Al4 B1 Ga3 N8 (Cm, monoclinic), lead at the gallium position (site 2 of 2), 1 of 12 replaced by HSE06 -> substitution energy 5.68 eV
3C-SiC (F-43m), Te substituting for Si, 1 in 16 by r2SCAN+rVV10 (remark: doubtful: it includes the strain energy of another functional's geometry) -> substitution energy 7.11 eV
Sn3Ge5Si4 (Cm), Sb substituting for Sn (next to 3 Ge and 1 Sn), 1 in 9 by r2SCAN (remark: doubtful) -> substitution energy 0.35 eV
Pt1 Rh1 Si1 (F-43m, cubic), iron at the platinum position, 1 of 8 replaced by MS-B86bl (remark: doubtful: it includes the strain energy of another functional's geometry) -> substitution energy 1.56 eV
O6 Sn2 Ti1 (P42/mnm, tetragonal), fluorine at the oxygen position (site 2 of 2), 1 of 24 replaced by PBEsol -> substitution energy -0.14 eV
Heusler NbRu2Al, molybdenum at the aluminum position, 1 of 8 replaced by PBEsol -> substitution energy 2.87 eV
I6 K1 Sc1 Tl2 (R3, rhombohedral), chlorine at the iodine position (site 1 of 2), 1 of 18 replaced by PBEsol -> substitution energy -0.84 eV
Mn1 O4 Ti1 (P21/c, monoclinic), nitrogen at the oxygen position (next to 1 Mn and 2 Ti), 1 of 24 replaced by PBEsol -> substitution energy 4.06 eV
Ge1 N4 Si1 Zn2 (I-4, tetragonal), tin at the germanium position, 1 of 4 replaced by PBEsol -> substitution energy 1.33 eV
C1 Fe1 Hf1 Ru2 (P2/m, monoclinic), zirconium at the hafnium position, 1 of 6 replaced by r2SCAN -> substitution energy 0.14 eV
B6 Nb1 Ta2 (P-31m, trigonal), lead at the tantalum position, 1 of 6 replaced by PBEsol -> substitution energy 7.97 eV
RuPdGa2 (Fm-3m), Co substituting for Ru, 1 in 8 by PBEsol -> substitution energy 0.44 eV
Na2BiSbO4 (C2), Cl substituting for O (3-fold site), 1 in 16 by HSE06 (remark: doubtful: it includes the strain energy of another functional's geometry) -> substitution energy 1.80 eV
Ge2 N8 Si1 Zr3 (Imm2, orthorhombic), indium at the zirconium position (6-fold site), 1 of 6 replaced by HSE06 -> substitution energy 5.99 eV
Co2 Ni1 O4 (I41/amd, tetragonal), gold at the nickel position, 1 of 4 replaced by LDA (remark: doubtful: it includes the strain energy of another functional's geometry) -> substitution energy 2.72 eV
Ca2Ir4CuGe3 (C222), Si substituting for Ge (4-fold site), 1 in 9 by mBEEF (remark: doubtful: it includes the strain energy of another functional's geometry) -> substitution energy -0.25 eV